First-principles data

According to r²SCAN, an O atom (bonded to 3 In and 1 Zn; 3.80 Å from the defect) at interstitial H (charge -1; as H on metal; nearest metals Ga at 1.8 Å, In at 1.8 Å, Zn at 2.5 Å, In at 2.8 Å and Ga at 2.8 Å) in amorphous In-Ga-Zn oxide (In:Ga:Zn = 4:2:3) (remark: not checked against measurements; a learned potential made the glass; usually not the lowest form at this charge; without the cell's charged background, about 0.2 eV higher per unit of positive charge; with the core hole its sign may differ) has an initial-state O 1s binding-energy shift (relative to its element's mean in the defect-free film) of 0.18 eV and an initial-state O 1s binding-energy shift (relative to the same atom without the defect) of 0.03 eV.
According to r²SCAN, an O atom (bonded to 3 In and 1 Ga; 2.58 Å from the defect) (the higher in shift of 2 such) at an O vacancy holding one H (charge +1; as H on metal; the missing O was bonded to 2 In and 2 Ga; nearest metals Ga at 2.1 Å, In at 2.2 Å, In at 2.2 Å, Ga at 2.4 Å and In at 3.5 Å) in a-InGaZnO (In:Ga:Zn = 3:2:1) (remark: not checked against measurements; a learned potential made the glass; without the cell's charged background, about 0.2 eV higher per unit of positive charge; with the core hole its sign may differ) has an initial-state O 1s binding-energy shift (relative to its element's mean in the defect-free film) of 0.48 eV and an initial-state O 1s binding-energy shift (relative to the same atom without the defect) of 0.45 eV.
At the r²SCAN level, an O atom (bonded to 2 In, 1 Ga and 1 Zn; to 2 In and 1 Ga without the defect; 3.99 Å from the defect) at interstitial H (charge +1; as a hydroxyl; nearest metals Zn at 2.4 Å, In at 2.5 Å, Zn at 2.6 Å, Ga at 3.3 Å and Ga at 3.7 Å) in amorphous InGaZnO4 with a low mass density of 4.75 g cm⁻³ (remark: not checked against measurements; a learned potential made the glass; without the cell's charged background, about 0.2 eV higher per unit of positive charge; with the core hole its sign may differ) shows an initial-state O 1s binding-energy shift (relative to its element's mean in the defect-free film) of 0.83 eV and an initial-state O 1s binding-energy shift (relative to the same atom without the defect) of 0.73 eV.
At the r²SCAN level, an O atom (bonded to 2 In and 1 Ga; 2.87 Å from the defect) at an O vacancy holding one H (charge -1; as H on metal; the missing O was bonded to 1 In, 1 Ga and 2 Zn; nearest metals In at 1.9 Å, Ga at 1.9 Å, Zn at 2.4 Å, Zn at 2.4 Å and Zn at 3.4 Å) in a-InGaZnO (In:Ga:Zn = 2:1:3) (remark: not checked against measurements; a learned potential made the glass; it may ionize in a larger cell; metals trap two of the electrons, and in HSE06 such forms are almost never as stable as charge +1; without the cell's charged background, about 0.2 eV higher per unit of positive charge; with the core hole its sign may differ) shows an initial-state O 1s binding-energy shift (relative to its element's mean in the defect-free film) of 0.47 eV and an initial-state O 1s binding-energy shift (relative to the same atom without the defect) of 0.24 eV.
According to r²SCAN, an O atom (bonded to 4 In and 1 Zn; to 3 In and 1 Zn without the defect; 1.66 Å from the defect) at an O vacancy (charge +2; the missing O was bonded to 2 In and 1 Zn; nearest metals In at 2.1 Å, Zn at 2.2 Å, In at 2.3 Å, Zn at 2.9 Å and In at 2.9 Å) in amorphous In-Zn-O with In:Zn = 1:1 (remark: not checked against measurements; a learned potential made the glass; without the cell's charged background, about 0.2 eV higher per unit of positive charge; with the core hole its sign may differ) has an initial-state O 1s binding-energy shift (relative to its element's mean in the defect-free film) of 0.72 eV and an initial-state O 1s binding-energy shift (relative to the same atom without the defect) of 0.62 eV.
According to r²SCAN, an O atom (bonded to 1 In and 3 Zn; 3.36 Å from the defect) at an O vacancy holding one H (charge +1; as H on metal; the missing O was bonded to 2 In, 1 Ga and 1 Zn; nearest metals In at 1.8 Å, Zn at 2.2 Å, Ga at 2.2 Å, In at 2.5 Å and Zn at 3.4 Å) in a-InGaZnO (In:Ga:Zn = 1:3:6) (remark: not checked against measurements; a learned potential made the glass; includes a lasting rearrangement of the glass; without the cell's charged background, about 0.2 eV higher per unit of positive charge; with the core hole its sign may differ) has an initial-state O 1s binding-energy shift (relative to its element's mean in the defect-free film) of -0.09 eV and an initial-state O 1s binding-energy shift (relative to the same atom without the defect) of 0.10 eV.
According to r²SCAN, an O atom (bonded to 1 In, 1 Ga and 1 Zn; 3.88 Å from the defect) at an O vacancy (charge +2; the missing O was bonded to 2 In and 2 Zn; nearest metals Zn at 2.2 Å, Zn at 2.7 Å, In at 2.9 Å, Ga at 3.1 Å and Ga at 3.1 Å) in a-InGaZnO (In:Ga:Zn = 3:1:1) (remark: not checked against measurements; a learned potential made the glass; without the cell's charged background, about 0.2 eV higher per unit of positive charge; with the core hole its sign may differ) has an initial-state O 1s binding-energy shift (relative to its element's mean in the defect-free film) of -0.05 eV and an initial-state O 1s binding-energy shift (relative to the same atom without the defect) of -0.44 eV.
According to r²SCAN, an O atom (bonded to 1 In and 3 Zn; 3.00 Å from the defect) at an O vacancy holding one H (charge -1; as H on metal; the missing O was bonded to 1 In, 1 Ga and 2 Zn; nearest metals Zn at 1.6 Å, In at 1.6 Å, Zn at 2.1 Å, Zn at 2.4 Å and Ga at 2.9 Å) in a-InGaZnO (In:Ga:Zn = 1:1:4) (remark: not checked against measurements; a learned potential made the glass; it may ionize in a larger cell; metals trap two of the electrons, and in HSE06 such forms are almost never as stable as charge +1; without the cell's charged background, about 0.2 eV higher per unit of positive charge; with the core hole its sign may differ) has an initial-state O 1s binding-energy shift (relative to its element's mean in the defect-free film) of -0.29 eV and an initial-state O 1s binding-energy shift (relative to the same atom without the defect) of -0.19 eV.